Computed values

1. monoclinic Ag8 Ga3 (No. 12): DFT (r2SCAN) mean imaginary part of the interband dielectric function from 800 to 2500 nm 36